DFT results

We ran r2SCAN, for the best-conducting or the mean polarisation on NbS2 (space group R-3m) (wavelength: 633, thickness: 10) (remark: above a zero of ε1 at 2.38 eV that is too damped to count) and found that its E_pl of the lowest plasmon mode (best-conducting or average polarization) is 21.42 eV.
We ran r²SCAN on ordered Mg0.25Zn0.75Se (space group P-43m) (temperature: 300) and found that its r2SCAN Boltzmann-transport lattice thermal conductivity κ_l along the best-conducting direction at 300 K is 13.23 W/m·K, its isotropic average of the lattice thermal conductivity tensor at 300 K without isotopic disorder (phonon Boltzmann equation, r2SCAN meta-GGA) is 13.95 W/m·K, its proportion of heat-carrying phonon scattering due to four-phonon interactions in an r2SCAN BTE calculation at 300 K is 15.6 %, its cutoff MFP giving half of the total lattice thermal conductivity at 300 K by the BTE with the r2SCAN meta-GGA is 106.4 nm, its r2SCAN-BTE κ_l ∥ a at 300 K is 13.23 W/m·K and its BTE-calculated b-direction phonon thermal conductivity κ_ph at 300 K in r2SCAN is 13.23 W/m·K.
When perovskite CdTiO3 (space group Pnma) is calculated with r²SCAN, the formation energy from the elements is -2.5 eV/atom. Experimentally, CdTiO3 (α) has a formation enthalpy of -2.5535 eV/atom (298 K).
We ran r²SCAN on CsRb2Ca2VMo2O12 (space group C2/c) and found that its formation energy from the elements is -2.6 eV/atom.
We ran r2SCAN+U on TlCuO (space group P2_12_12_1) and found that its compression modulus is 16 GPa.
When rock-salt ScSe (spin-orbit: if heavy) is calculated with r2SCAN with the coupling to phonons, the Sommerfeld coefficient γ (r2SCAN, SOC-corrected where applicable) is 6.94 mJ/(mol K²).
We ran HSE06 on Si2(CN2)N2 (space group Cc) and found that its calculated energy gap is 6.0 eV.
We ran r²SCAN on Ti6Sn7O26 (space group C2/c) and found that its volume is 11 Å^3/atom.